Calculated properties

| crystal | space group | system | theory | minimum Li–Se interatomic distance in charge state +1 [angstrom] | lithium displacement from the lattice site in the +1 charge state [angstrom] |
|---|---|---|---|---|---|
| MgZn₇Se₈ | F4̄3m, #216 | point defect Li_Mg, ordered alloy | HSE06 hybrid DFT | 2.34 | 0.48 |